Task: estimate the r2SCAN meta-GGA result for the (102) surface of NaLaTiO4 in P4/nmm (ending in Na over O).
Answer: energy of occupied surface states above the valence band maximum 0.27 eV, depth of empty surface states below the conduction band minimum 0.24 eV and directionally averaged tensile surface stress 1.3 N/m